tetragonal LiBSe2 (I-42d); HSE06; strong optical absorption onset E_onset at 10 μm⁻¹ 4.746 eV; reflectivity at 589 nm 17.72 %; real part of the complex refractive index at 589 nm 2.454; k (589 nm) 0.000; real part of the complex refractive index at 193 nm 3.150; k (193 nm) 1.747
cubic Fr2PtF6 (Fm-3m), in the Fr2NiF6 lattice; HSE06; strong optical absorption onset E_onset at 10 μm⁻¹ 7.202 eV; reflectivity at 589 nm 4.682 %; real part of the complex refractive index at 589 nm 1.552; k (589 nm) 0.000; real part of the complex refractive index at 193 nm 1.800; k (193 nm) 0.000